Computed values

An In atom (bonded to 5 O; to 6 O without the defect; 2.45 Å from the defect) at an O vacancy holding one H (charge +1; as H on metal; the missing O was bonded to 3 In and 1 Zn; nearest metals In at 1.8 Å, In at 2.5 Å, In at 2.8 Å, In at 2.9 Å and Zn at 3.0 Å) in reduced-density amorphous InGaZnO4 (ρ = 5.53 g cm⁻³) was studied in r²SCAN (remark: not checked against measurements; a learned potential made the glass; without the cell's charged background, about 0.2 eV higher per unit of positive charge; with the core hole its sign may differ), where its initial-state ΔBE(In 1s) vs. the In mean in the defect-free film equals -0.08 eV and its defect-induced initial-state shift in the In 1s binding energy of the same atom equals 0.29 eV.